Within DFT-r2SCAN, BaZnMoF7 [P21/c] (remark: the magnetic order is undecided) is found to have a magnetic moment of 0.00 μB/atom.

YMn2O5 [Pbam] was studied in DFT-r2SCAN, where its shear modulus μ equals 92 GPa and its Young's modulus equals 236 GPa.